tetragonal BaHf2O6Sr (P4/mmm) (biaxially strained by +1.6% in the (110) plane) was studied in DFT-PBEsol (remark: doubtful), where its direction-averaged hole mass mh (harmonic mean) equals 1.389 m_e.

orthorhombic O9Pb3TiZr2 (Cmmm) (at a pressure of 6 GPa) was studied in DFT (LDA) (remark: doubtful), where its direction-averaged hole mass mh (harmonic mean) equals 0.416 m_e.